## interstitial H in amorphous In2O3, 180-atom sample no. 2, Fermi level at the conduction band minimum, against ½H2
HSE06 (relaxed in HSE06) results
remark: a learned potential made the glass; the activation energy is too high, to judge by measurements
E$_f$ + E$_m$ (lowest formation energy, long-range migration barrier), q = +1: -0.49 eV